First-principles data

the aqueous cleavage of the Si-Si bond of SiH3-SiH3 (a cluster model of silicon) by HF, 4 further explicit waters, etchant at 1 mol/L, associative path by B3LYP-D4/C-PCM (remark: this method missed its lab check; a structure keeps a stray imaginary mode) → G(top) − G(bottom) at 25 °C for the two points that set the ωB97M-V barrier 118.3 kJ mol⁻¹
a-InGaZnO (In:Ga:Zn = 10:1:1), O atom (bonded to 4 In at 2.09 to 2.30 Å) (the higher in coupling of 2 such), quenched, defect-free, sample ID 6 by HSE06 on r²SCAN geometries (remark: such values missed their lab check; a learned potential made the glass) → ¹⁷O NMR quadrupolar coupling parameter C_Q 3.02 MHz
the reaction N2H4* → 2 NH2* on Mo(110) precovered with 1.8 CH2CHCHCH2 per nm², 1.12 nm² cell by r²SCAN+rVV10//rev-vdW-DF2 (remark: the same calculation in rev-vdW-DF2 missed its lab check on clean surfaces' barriers; the layer has a lower arrangement that the search missed) → transition-state energy relative to the adsorbed reactant 0.35 eV, reverse barrier height, Eb,rev, from products at infinite separation on the surface 3.65 eV, ΔΔE_TS (covered − clean, each vs. gas phase) 0.33 eV
the gas-phase protolysis Mo(NH2)2Cl2 + NH3 → Mo(NH2)3Cl + HCl by PW6B95-D3(BJ)//ωB97X-D3(BJ) (remark: the same calculation in ωB97M-V missed its lab check on transition metals' reaction enthalpies) → enthalpy of reaction at 298 K 77.8 kJ mol⁻¹
Ge–Si oxidation by HO₂⁻(aq) in SiGe modeled as the Ge(SiH₃)(OH)₂-SiH₃ cluster, multi-step oxidation in 1 M etchant, no added explicit water molecules by r²SCAN-D4/SMD//B3LYP-D4 (remark: this method missed its lab check; with so few waters the separated reactants lie too high, so the etchant seems too reactive) → G(TS1) − G(separated reactants) for Si–O formation at 25 °C -9.0 kJ mol⁻¹
F diffusion along the coincidence interface of Ru(0001) with Si-terminated 3C-SiC(111), 4:3 surface unit cells, twist angle 30°, in-plane strain in SiC of 1.4% and 1.4% by DFT (PBEsol) (remark: the same calculation in r2SCAN missed its lab check; an idealized interface; not relaxed in its magnetic state) → segregation energy referenced to the solute's lowest-energy site in bulk Ru (negative values favor segregation) -2.83 eV
a-In-Zn-O (cation ratio In:Zn = 1:3), 12 O atoms (those within 4 Å of the defect) at an O vacancy (charge 0; the missing O was bonded to 2 In and 1 Zn; nearest metals In at 2.0 Å, In at 2.1 Å, Zn at 2.6 Å, Zn at 2.8 Å and Zn at 3.4 Å) by DFT (r2SCAN) (remark: not checked against measurements; a learned potential made the glass; it may ionize in a larger cell) → mean O 1s binding energy shift in the initial-state approximation, relative to the same atoms without the defect 0.01 eV
a-In-Zn-O (cation ratio In:Zn = 1:5), O atom (neighbours Zn at 2.01 Å (which has 4 O), Zn at 2.01 Å (4 O), In at 2.16 Å (5 O), In at 2.27 Å (6 O)), pristine, quenched model 1, 1 eV broadening, energies calibrated against the measured ZnO peak by r²SCAN with half a core hole (remark: not checked against measurements; a learned potential made the glass) → absolute height of the 1st of 2 peaks in the oxygen K-edge absorption spectrum 1.05 Mb, σ_abs at O K-edge peak 2 of 2 1.32 Mb
AlCl₂I(ads) → AlCl₂(ads) + I(ads) on Al-terminated NiAl(100) by harmonic transition-state theory on RPBE//rev-vdW-DF2 → base-10 logarithm of the forward reaction rate constant in s⁻¹ at 200 °C 10.9, base-10 logarithm of the forward reaction rate constant in s⁻¹ at 300 °C 11.3, base-10 logarithm of the forward reaction rate constant in s⁻¹ at 400 °C 11.5, log10 of the backward rate constant in site⁻¹ s⁻¹ at 300 °C and unit coverages 9.2, log10 of the reaction probability per incident gas molecule at 300 °C 0.0
WC (P-6m2), free-standing 1.86 nm diameter [2-1-10] nanowire, 76 atoms per repeat, as W38C38 by PBEsol on rescaled r²SCAN geometries (remark: this method missed its lab check on elements' work functions) → Φ 4.85 eV
bare (110) face of GaAs with −3.0% strain parallel to the surface, reaction PH3(g) → PH2* + H* (dissociative adsorption; PH2 goes to the Ga atom and H to the As atom) at two bonded surface atoms (bare Ga and bare As), 1.27 nm² supercell by r²SCAN+rVV10 (remark: not checked against measurements) → precursor-state adsorption energy before reaction (negative = bound) -0.80 eV, energy change on going from the separated reactants to the product -0.46 eV
Al₂O₃ on (0001) Al₀.₂₅Ga₀.₇₅N, N atom (bonded to 3 Al at 1.81 to 1.82 Å; 0.0 Å from the defect's centre; 1.3 Å into the Al0.25Ga0.75N from the interface at the N face (000-1) of Al0.25Ga0.75N) at an N dangling bond (backed by three Al) (charge -1; 1.3 Å into the Al0.25Ga0.75N from the interface at the N face (000-1) of Al0.25Ga0.75N) in a stack by hybrid DFT (HSE06) (remark: one small model of the interface; the glass has partly ordered) → q_N (IAO, ground state) -1.12 e